{"formula": "SiH3 on Si-terminated tetragonal MoSi2(112) with 7.3 preadsorbed O atoms per nm²", "case": "1.24 nm² cell", "xc": "rev-vdW-DF2", "remark": "the surface itself rearranges; the layer rearranges into a lower form than its reference; the layer has a lower arrangement that the search missed; may include a further rebuilding of the surface", "nearest-neighbour distance from adsorbate Si to surface Si [Å]": 2.36, "longest intra-adsorbate Si-H bond length [Å]": 1.50}
{"formula": "HfZrO4", "sg": "Pc", "case": "vacancy of O next to interstitial H, polar orthorhombic phase, Hf and Zr in alternate (001) planes, charge +1, at a 3-fold site of O, C1 symmetry, local vibrational mode: the highest of 3", "xc": "RPBE at r2SCAN's lattice", "remark": "the H fills the vacancy; the structure may be metastable in r2SCAN", "harmonic frequency ω [1/cm]": 1305}
{"formula": "bare tungsten(110)", "case": "Mo(CO)6 adsorbed on a full inhibitor layer of isopropanol (bound by iPrOH → C3H7O* + ½ H2; 4.0 per nm²), less one molecule per cell,, 1.48 nm² cell", "xc": "optB88-vdW//r2SCAN+rVV10", "remark": "not checked against measurements; it binds more strongly between the inhibitors", "E_ads of the molecule (negative = bound) [eV]": -0.52}
{"formula": "polar o-Hf0.5Zr0.5O2 with 18.8% of the cations replaced by Dy and 4.69% of the O sites left vacant as compensation", "case": "stress-free, one quasi-random Hf13Zr13Dy6O61 cell", "xc": "DFT (LDA)", "remark": "not checked against measurements; the polar phase is strongly distorted; a more distorted form of the stress-free polar phase is lower", "tr(ε∞)/3": 5.10}
{"formula": "Ni at the coincidence interface of Rh(111) with β-Si3N4(0001)", "case": "substituting for Rh 1.2 Å from the interface plane, one solute atom per 1.56 nm², matched at 25:3 surface cells, rotated by 30°, Si3N4 strained by 2% and 2%", "xc": "DFT-r2SCAN", "remark": "not checked against measurements; an idealized interface, with no sites tried inside the Si3N4", "solute binding energy relative to a substitutional site in bulk Rh, negative if bound [eV]": -0.15}
{"formula": "orthorhombic Pca2_1 ZrO2 with Gd and Ce on 6.25% and 3.12% of the cation sites and compensating V_O on 1.56% of the O sites", "case": "stress-free, one quasi-random Zr29Gd2CeO63 cell, uniform polarization reversal with oxygen crossing the cation planes, through Pbcm", "xc": "DFT-PBEsol", "remark": "the same calculation in r2SCAN+rVV10 missed its lab check; real films switch at far lower fields", "homogeneous-switching coercive field from the path's steepest slope, forward [MV/cm]": 13.8, "intrinsic coercive field for backward switching, from the steepest slope of the energy path [MV/cm]": 16.9}
{"formula": "cubic aluminium phosphide", "case": "P-site F (FP), charge +2, F relaxed off the site, no free-carrier scattering, 1e20 defects/cm³", "xc": "PBEsol (partly with r2SCAN force constants) + T-matrix and Boltzmann transport", "remark": "the same calculation in r2SCAN missed its lab check on dopants that give free carriers; the defect's scattering is probably a little low", "κL reduction at 300 K [%]": 58, "thermal resistivity increment ΔW (300 K) [m K/kW]": 17}
{"formula": "bare a-HfO2 slab", "case": "reaction Hf(OCH3)2* + CH3OH(g) → Hf(OCH3)3* + H* (on O) at a top Hf atom (originally bonded to 5 O), 1.19 nm² cell", "xc": "r2SCAN+rVV10", "remark": "not checked against measurements; a state may be metastable; one patch of a glass that a learned potential made", "ΔE_rxn for the ligand-uptake step [eV]": -0.99}
{"formula": "Si42C10O64 model of amorphous silicon oxycarbide containing 9 at.% carbon and no hydrogen", "case": "one CO molecule, at one cell's bottleneck, in a ring of 7 Si and 7 O atoms, centred 2.31 Å from the nearest atom of the undisturbed glass, closest contact C to O 2.52 Å", "xc": "transition-state theory on r2SCAN+rVV10", "remark": "not checked against measurements; the glass is a bond-switching model; for the intact gas, which may also react with the glass; uncertain by an order of magnitude or more; a real film may be far more permeable", "log10 of that cell's dilute-gas permeability in mol/(m s Pa) at 25 °C": -27.7, "log10 of that cell's dilute-gas permeability in mol/(m s Pa) at 200 °C": -23.2, "log10 of that cell's dilute-gas permeability in mol/(m s Pa) at 400 °C": -20.9, "log10 of that cell's dilute-gas permeability in mol/(m s Pa) at 900 °C": -18.5}
{"formula": "glassy In2O3", "case": "In atom (bonded to 5 O; 2.69 Å from the defect) at interstitial H (charge +1; as a hydroxyl; nearest metals In at 2.6 Å, In at 2.7 Å, In at 2.8 Å, In at 2.9 Å and In at 3.1 Å)", "xc": "DFT-r2SCAN", "remark": "such values missed their lab check, which had only other elements; a learned potential made the glass; the sign means little, as η is near 1", "¹¹⁵In quadrupolar coupling constant C_Q [MHz]": 179, "asymmetry parameter η of the electric field gradient tensor": 0.95}
{"formula": "interstitially incorporated Ru in amorphous Si2N2O", "case": "charge +1, mean over cells' lowest sites", "xc": "DFT-r2SCAN", "remark": "this method missed its lab check; a learned potential made the glass; the guest binds to a flaw of the glass in some cells", "distance from Ru to its nearest neighbor [Å]": 2.02}
{"formula": "a-In–Ga–Zn–O with cation ratio In:Ga:Zn = 1:4:1", "case": "O atom (bonded to 2 Ga and 1 Zn at 1.84 to 2.02 Å), defect-free, quenched sample 1", "xc": "r2SCAN with semicore states", "remark": "such values missed their lab check; a learned potential made the glass", "¹⁷O C_Q [MHz]": 4.79}